First-principles data

At the HISS level, W_C in diamond (carbon) (total magnetic moment 0 μB for q = -2 and 1 μB for q = -3) (remark: an unsure charge correction; such values missed their lab check) shows a spectral width of the emission at T = 0 K (h⁺ capture, initial q = -3) of 0.09 eV.
At the rev-vdW-DF2//r2SCAN+rVV10 level, the etch step (*N)2(*NH)SiF + HF(g) + H2O(g) → (*N)2SiF2···*NH2 + H2O(g) (HF adding across the Si-N back bond (to *NH), with H2O as the proton's relay) on NH2/NH-terminated β-Si3N4(0001) (6.0 and 6.0 nm⁻², respectively) (A = 1.50 nm² per surface cell) (remark: r2SCAN+rVV10 missed its lab check on barriers; a lower path may exist) shows an activation barrier relative to the adsorbed state of 1.42 eV, an energy of the TS referenced to the separated reactants of 0.14 eV, a reverse barrier from an intermediate of 0.92 eV and a highest overall barrier between any state and a later state, with the desorption step counted of 1.47 eV.
At the optB88-vdW//rev-vdW-DF2 level, the Si-terminated HfSi(210) slab with SiBr3Cl adsorbed (bulk axes b < c < a) (remark: the same calculation in rev-vdW-DF2 missed its lab check) shows an energy of adsorption (negative = exothermic) of -0.97 eV and a formation energy ΔEf with respect to gaseous HCl, SiH4, HBr and H2 of -4.09 eV.
According to HSE06-D3(BJ)//r2SCAN+rVV10, the reaction O-Al(OiPr)2* + H2O → O-Al(OH)(OiPr)* + iPrOH (co-reactant's ligand exchange; following O-H* + Al(OiPr)3 → O-Al(OiPr)2* + iPrOH; the grafted Al is bonded to one O and two OH of the surface) on OH-terminated α-Al2O3(0001) with a bridging-OH coverage of 15.3 per nm² (lateral cell area of 1.37 nm²) (remark: not checked against measurements) has an E_ads before reaction (negative = bound) of -0.62 eV, an energy change on going from the separated reactants to the separated products of 0.17 eV, a reaction energy for the lowest-energy site found, between separated reactants and separated products of 0.09 eV, a product-complex energy relative to the separated reactants (products adsorbed, not yet desorbed) of -0.29 eV and an energy required to desorb the gaseous product of 0.46 eV.
At the HSE06 level, the N-for-C substitution in the near-interface region of SiO2 on polar-oriented 4H-SiC (in 4H-SiC at a depth of 3.9 Å from its Si-face (0001) interface with SiO2 (no. 1), 4 Si in the site's first shell) (remark: one site in one model; shallow levels aren't counted) shows a stable charge state q for all Fermi levels in the 4H-SiC gap of 1 e.
At the r2SCAN+rVV10 with HSE06 band edges level, Ag on Al's site in Al2SbAs (P-4m2) (an ordered alloy, in the growth that favours it most, with chemical potentials relative to the elements of 0 eV for Ag and -0.48 eV for Al) (remark: not checked against measurements) shows a formation energy in the -1 charge state with the Fermi level at the valence band maximum of 2.36 eV, a formation energy in the -2 charge state with the Fermi level at the valence band maximum of 3.45 eV and a formation energy ΔEf with the Fermi level at the center of the bandgap of 1.70 eV.
According to PBEsol, a single W adatom on Cu(110) with both in-plane lattice constants reduced by 3% (remark: the same calculation in r2SCAN+rVV10 missed its lab check on metal adatoms; the adatom is metastable, as it's lower once it enters or rearranges the surface; the adatom is partly embedded, or the surface buckles under it) has an adsorption energy relative to the free atom (negative = bound) of -5.317 eV.
At the harmonic transition-state theory on RPBE//rev-vdW-DF2 level, acac ligand detachment from Ru(acac)3* to give Ru(acac)2* + acac* on Ru(10-15) with B preadsorbed at 10.6 × 10¹⁴ atoms/cm² (1.69 nm² cell, acac: acetylacetonate) (remark: the surface itself rearranges; the search may have missed a lower arrangement of the layer; DFT didn't follow the whole path; may be too fast, as any rise to the separated fragments isn't counted) shows a log10 of the reactive sticking probability at 300 °C of -14.8.
According to r2SCAN+rVV10, the reaction Si-O + HF → Si-F + H-O of one molecule with one Si-O bond in amorphous La2Si2O7 (at one 1.61 Å bond picked for a low transition state, with the attacked Si bonded to 4 O, and the leaving O to 1 Si and 2 La at angles of 121° and 125° to the bond, with the molecule beside it, before it reacts) (remark: a learned potential made the glass; other bonds change too) has a separation between the Si under attack and the departing O of 1.64 Å, an interatomic distance from the attacked Si center to the F of the reacting molecule of 2.86 Å, a distance between the F of the molecule and the transferred H of 1.03 Å and a leaving O–transferred H separation of 1.38 Å.
According to DD-r2SCAN, the Cu_i–C_O pair in quartz (silica) (P3_221) (N↑ − N↓ equivalent to 1 μB at q = 0 and 0 μB at q = -1, higher-lying local minimum at q = -1) (remark: such values missed their lab check) has a photoluminescence linewidth at 0 K for recombination of a conduction-band electron with the defect in charge state 0 of 0.61 eV and a spectral width of the emission at T = 0 K (h⁺ capture, initial q = -1) of 0.63 eV.
At the r²SCAN level, polar orthorhombic (space group No. 29) HfO2 co-substituted with Y (12.5% of cation sites) and Ge (6.25% of cation sites) plus compensating O-site vacancies (3.12% of O sites) (fully relaxed Hf26Y4Ge2O62 supercell, one special quasi-random structure) shows an average clamped static dielectric constant of 23.0, an εa at fixed strain (static, long axis) of 19.4, a κ along b (static, fixed strain) of 23.6 and an εc at fixed strain (static, polar axis) of 25.9.
At the r2SCAN molecular dynamics level, the recoil ejection of Br from the surface of initially bare Ge(100), with buckled dimers (p(2×2)), then modified (added Br: 3.1 per nm²) (kick along the outward normal to the Br atom, which has 1 Br-Ge bond to the surface and is outermost, 1.28 nm² cell at 0 K, one trajectory after a recoil of 3.893 eV) shows a sphere-integrated magnetic moment on the Br after 17.31 fs of 0.00 μ_B, a sphere-integrated magnetic moment on the Br after 38.36 fs of 0.00 μ_B, a sphere-integrated magnetic moment on the Br after 64.44 fs of 0.00 μ_B, a sphere-integrated magnetic moment on the Br after 97.89 fs of 0.36 μ_B and a sphere-integrated magnetic moment on the Br after 133.89 fs of 0.47 μ_B.
At the DLPNO-CCSD(T)/CBS//B3LYP-D4 plus ωB97M-V/SMD solvation level, the wet-etch step in which aqueous F⁻ breaks the Ge-O bond of Ge(OH)3-OSiH3 (cluster model for SiGe oxide) (etchant at 1 mol/L, no additional explicit waters, associative path) (remark: this method missed its lab check; with so few waters the barrier may be far off) shows an activation free energy at 25 °C (largest rise from the reactants or any earlier minimum) of 63.4 kJ/mol and a lg(k/s⁻¹) per bond from Eyring theory at 25 °C and c(etchant) = 1 mol/L of 1.7.
According to rev-vdW-DF2, a parallel bilayer of GaSe-type AlS on HfS2 sliding from AbC AbbA to AbC BccB stacking (stacking listed bottom to top, anions in uppercase, layers strained to a common in-plane lattice constant) (remark: not checked against measurements; this method probably binds layers somewhat too strongly) has an interlayer binding energy (in AbC AbbA stacking) of 18.20 meV/Å², a ΔE_slide out of AbC AbbA stacking of 20.82 meV per unit cell, an activation energy for interlayer sliding per unit area from AbC AbbA stacking of 1.865 meV/Å² and an interlayer sliding barrier for sliding away from AbC BccB stacking of 6.31 meV per unit cell.
At the r2SCAN ΔSCF on HSE06 geometries level, a Ga atom (bonded to 3 N at 1.94 Å; 2.0 Å from the defect's centre; 4.2 Å into the Al0.25Ga0.75N from the interface at the Ga face (0001) of GaN) at an N vacancy (charge +1; 3.5 Å into the Al0.25Ga0.75N from the interface at the Ga face (0001) of GaN) in a stack of pseudomorphic Al0.25Ga0.75N/GaN(0001) (remark: atoms' shifts narrowly missed their lab check; one small model of the interface; the alloy is an ordered stand-in; includes this model's interface dipole) shows a Ga 2p XPS peak shift towards higher binding energy from the mean peak position inside defect-free GaN of 0.61 eV.
At the PBEsol on rescaled r2SCAN geometries level, interstitial Br in TiAl (P4/mmm) (most stable site, Br next to 2 Al and 4 Ti, host Al displaced off the lattice sites, Br taken from HBr with release of H2) (remark: not checked against measurements; run without spin, though r2SCAN would give the crystal moments) shows an energy of solution ΔE_sol (ZPE not included) of 3.75 eV and a solution energy including r2SCAN zero-point energy of 3.77 eV.
At the ωB97M-V/SMD//B3LYP-D4 level, Ga–As bond oxidation in Ga(OH)2(H2O)-AsH2 (GaAs model cluster) by aqueous HO2⁻ (microsolvated by 3 additional H2O, c(etchant) = 1 mol/L, oxidation in multiple steps) (remark: this method missed its lab check; includes the metal's uptake of water; the metal may hold too few waters) shows a second-step (H transfer) transition-state electronic energy relative to the reactants at infinite separation of -299.9 kJ/mol, an electronic energy of the second intermediate relative to the separated reactants (with the bond whole and no new group other than water on the metal after the oxidant has split) of -369.0 kJ/mol, a third-transition-state electronic energy ΔE measured from the isolated reactants (Ga–O bond making) of -341.1 kJ/mol and an electronic energy of the third intermediate relative to the separated reactants (with the bond whole and a new group other than water on the metal after the oxidant has split) of -345.7 kJ/mol.
According to HSE06, C on N's site next to Y on Al's site in wurtzite AlN (P63mc) (charge 0, spin 1/2, about C3v symmetry, nucleus: Al with 4 N at 1.88 to 1.89 Å, 4.19 Å from the atom with the most spin, mean of 6 alike) has a ²⁷Al CQ of 1.17 MHz, an asymmetry parameter η of 0.55, a net spin within the atom's Voronoi cell of 0.002 electrons, a Np↑ − Np↓ in the atom's PAW sphere of 0.001 electrons and an atomic d spin population ρd (PAW sphere) of 0.001 electrons.
At the rev-vdW-DF2 level, gaseous BiF5 in the saturated vapor over solid BiF5 (chain structure, space group I4/m, 1 formula unit per primitive cell) (remark: this method missed its lab check on differences between like compounds; melting and decomposition are ignored; the crystal's bond lengths may be wrong, to judge by measurements; this functional's sublimation energies depend on the pseudopotentials) shows a vapour-phase mole fraction at the temperature where the vapour pressure reaches 1 Torr of 0.013.
At the optB88-vdW//rev-vdW-DF2 level, Al(CH3)2Cl adsorbed on Al/Cu-terminated η2-CuAl(001) (axes b < c < a) (remark: the same calculation in rev-vdW-DF2 missed its lab check on binding energies) shows an adsorption Gibbs free energy ΔG_ads(T, p) at T = 200 °C and p = 10 Pa, harmonic approximation of -0.26 eV, an adsorption Gibbs free energy ΔG_ads(T, p) at T = 300 °C and p = 10 Pa, harmonic approximation of 0.02 eV and an adsorption Gibbs free energy ΔG_ads(T, p) at T = 400 °C and p = 10 Pa, harmonic approximation of 0.30 eV.
According to PBEsol on HSE06 geometries, an O vacancy with 2 Al in place of Hf and Zr beside it (charge +2; 1.2 Å into the orthorhombic Hf0.5Zr0.5O2 from the interface; nearest its centre are O at 1.2 Å, Al at 1.7 Å and Al at 1.9 Å) in a stack of orthorhombic Hf0.5Zr0.5O2(100)/amorphous SiO2 stack (remark: atoms' shifts narrowly missed their lab check; one small model of the interface; the alloy is an ordered stand-in) has a change in initial-state Zr 3d binding energy caused by the defect at one atom 5.1 Å from its centre of 0.27 eV.
At the harmonic transition-state theory on r2SCAN+rVV10//rev-vdW-DF2 level, the reaction CHCHCCH(O)CH2CH2CC* + O* → CCHCCH(O)CH2CH2CC* + OH* on Ir(100) (remark: the same calculation in rev-vdW-DF2 missed its lab check on barriers) shows a log10(kf/s⁻¹) at 200 °C, per site at unit coverages of 5.5, a log10(kf/s⁻¹) at 300 °C, per site at unit coverages of 6.8, a log10(kf/s⁻¹) at 400 °C, per site at unit coverages of 7.8 and a log10(k_rev/s⁻¹) at 300 °C, per site at unit coverages of 8.3.
According to rev-vdW-DF2, atomic sulfur incorporated interstitially just below the (110)-oriented Ta surface (1.6 S atoms/nm², lowest-energy site within 2.15 Å below the surface) (remark: a host atom moved far off its site) has a Δr_max (host atoms) of 1.23 Å and a deformation energy E_def of the host lattice of 2.86 eV.
At the DD-RSH-CAM level, P_Cd in cadmium telluride shows a distance between P and its nearest neighbor Te in the +1 charge state of 2.59 Å, a displacement of P from the lattice site in charge state +1 of 0.13 Å, a distance between P and its nearest neighbor Te in the 0 charge state of 2.62 Å, a displacement of P from the lattice site in charge state 0 of 0.74 Å, a distance between P and its nearest neighbor Te in the -1 charge state of 2.59 Å and a displacement of P from the lattice site in charge state -1 of 1.10 Å.
According to r2SCAN+rVV10, HfO2:Ce (Pca2₁, Ce on 12.5% of cation sites) (coherent with the (111) plane of the polar phase at +2% biaxial strain, in its own most stable orientation, one SQS supercell (Hf28Ce4O64)) (remark: not checked against measurements) has a short lattice constant of the pseudocubic cell of 5.118 Å, an intermediate pseudocubic lattice parameter of 5.141 Å and a largest of the three pseudocubic cell lengths of 5.318 Å.
According to r2SCAN+rVV10 on rev-vdW-DF2 geometries, an ordered monolayer of the carboxylic acid C8H8O2 (R-COOH → RCOO* + ½ H2, R = benzyl) on pristine Au(111) (coverage 3.92 molecules nm⁻², 2 per surface cell) (remark: this kind of calculation missed its lab check; such changes were mostly too negative; without the herringbone reconstruction) has an overlayer-induced change in work function ΔW of -0.51 eV.
According to r²SCAN, a Zn atom (bonded to 3 O and 1 H; to 4 O without the defect; 1.71 Å from the defect) at an O vacancy with one H 2.3 Å away (charge -1; as H on metal; the missing O was bonded to 2 In and 1 Zn; the metals nearest to the vacant site are In at 1.6 Å, In at 1.8 Å, Zn at 2.3 Å, Zn at 2.8 Å and Zn at 3.3 Å) in amorphous oxide with a metal composition of In:Ga:Zn = 2:1:2 (remark: such values missed their lab check; a learned potential made the glass; metals trap two of the electrons, and in HSE06 such forms are almost never as stable as charge +1) has a QCC C_Q for Zn-67 of 33.8 MHz and an electric field gradient asymmetry parameter of 0.44.
At the LC-ωPBE-D3(BJ)/SMD//B3LYP-D4 level, the aqueous-phase hydrolysis of the In-N linkage by H3O⁺ in the In(OH)F(H2O)-NHIn(OH)2(H2O) cluster representing InN (3 extra explicit H2O, [etchant] = 1 M, hydrolysis pathway) (remark: this method missed its lab check; the metal has fewer neighbors than in many solids, so may react far more easily than its film; the metal may hold too few waters; ωB97M-V's barriers on metals are below measured ones; forms with a further bridge, which can be much lower, were left out) shows a lg(k/s⁻¹) per bond from Eyring theory at 25 °C and c(etchant) = 1 mol/L of -1.0.
At the RPBE//rev-vdW-DF2 level, SiH3N(CH3)2 adsorbed on Ru/Si-terminated CsCl-type RuSi(110) precovered with 14.4 Si per nm² (0.97 nm² cell) (remark: the same calculation in rev-vdW-DF2 missed its lab check on clean surfaces) shows an energy of adsorption (negative = exothermic) of 0.29 eV.
According to r²SCAN, the oxygen vacancy near the interface between Al2O3 and In-terminated InP(001) (4.6 Å into the amorphous Al2O3 from interface 1, the upper cation-terminated (001) face of InP against Al2O3, at a site bonded to 3 Al, Fermi level at the VBM of InP, against O2 molecules) (remark: one site in one model; not checked against measurements) has an E_form(q = 0) of 6.55 eV.
According to HSE06, the S_O–Ag_Zn pair in zinc oxide (charge 0, spin 1/2, about C3v symmetry, nucleus: O with 3 Zn at 1.93 to 1.95 Å and 1 Ag at 2.19 Å, 2.19 Å from the atom with the most spin, mean of 3 alike) has an oxygen-17 hyperfine interaction tensor eigenvalue closest to zero of -4.45 MHz, a ¹⁷O principal hyperfine coupling constant (middle by magnitude) of -4.59 MHz, a ¹⁷O A-tensor eigenvalue of largest magnitude of -41.9 MHz and a core correction A1c to the ¹⁷O Fermi-contact hyperfine coupling of 10.5 MHz.
At the LAK ΔSCF on r2SCAN geometries level, the O atom (of those within 4 Å) whose 1s level changes most at interstitial H (charge -1) in amorphous oxide with a metal composition of In:Ga:Zn = 2:3:1 (remark: not checked against measurements; a learned potential made the glass; without the cell's charged background, about 0.2 eV higher per unit of positive charge; some sites aren't minima in HSE06; some sites include a lasting rearrangement of the glass; most sites probably have a lower form) shows a ΔEB(O 1s) relative to the O average in the defect-free film (mean of 32 sites) of -0.33 eV, an O 1s core-level binding energy shift relative to the O average in the defect-free film (minimum over 32 sites) of -1.26 eV, an O 1s binding energy minus its mean over O atoms in the defect-free film, highest of 32 sites of 0.56 eV, a relative O 1s binding energy (O mean in the defect-free film set to zero), mean across the 4 sites with 2 In + 1 Ga coordination of -0.44 eV, a relative O 1s binding energy (O mean in the defect-free film set to zero), mean across the 3 sites with 3 In + 1 Ga coordination of -0.29 eV and a relative O 1s binding energy (O mean in the defect-free film set to zero), mean across the 11 sites with 1 In + 2 Ga coordination of -0.29 eV.